Computed values

According to r2SCAN+D3(BJ), ordered SiTe₁.₅S₀.₅ (#8) (remark: doubtful: the cell and its end members may not have kept one structure) has a SiS₂–SiTe₂ mixing energy (Ibam endmembers as reference) of 25.88 meV/atom.